First-principles data

When TiIrCo2 (space group P4/mmm) is calculated with r2SCAN+SOC, the density of states within about 0.4 eV of the Fermi level is 0.985 states/eV per atom. When rhombohedral SrCa2MgAu4 (space group R-3m) is calculated with r²SCAN, the density of states within about 0.4 eV of the Fermi level is 0.513 states/eV per atom.